## monoclinic Li$_2$GeSe$_2$S in Cc, No. 9
PBE results
density ρ: 3.324 g cm⁻³
average nearest-neighbor distance: 2.395 Å
cell length a: 6.834 Å
cell length b: 12.60 Å
c: 6.600 Å
angle β between the conventional lattice vectors a and c: 103.6 °

## ordered W$_{0.5}$Mo$_{0.5}$, (100)-oriented film, ca. 8 Å thick, outermost molybdenum exchanged for rhenium
PBEsol results
remark: doubtful
density of states within about 0.2 eV of the Fermi energy: 1.137 states/eV per atom

## orthorhombic NiPdFe(010) surface in Imm2, No. 44, film 8.8 angstroms in thickness
LDA results
magnetic moment per atom: 1.31 μB per atom

## PbO in Pmn21, sheet, 2 layers
LDA (VWN) results
theoretical electronic band gap: 1.98 eV
experiment: bulk PbO (phase not stated): band gap 2.76 eV